Calculations on CCHC(C)CH(C)O(a) → CCHC(C)CHC(a) + O(a) on the Ru(101̄1) facet with rev-vdW-DF2 (remark: this method missed its lab check) yield an activation energy from the adsorbed reactant of 0.24 eV.

Calculations on ZnI* + * → Zn* + I* on Mo(110), with * a surface site with optB88-vdW//rev-vdW-DF2 (remark: the same calculation in rev-vdW-DF2 missed its lab check; a bond is so stretched that an adsorbate may be little more than its pieces; the path may rise further; the barrier may be far too high, as the path may not begin at the reactant's lowest pose; the path may not begin at the reactant's pose; only an estimate, as no saddle converged) yield an activation energy from the adsorbed reactant of 0.89 eV.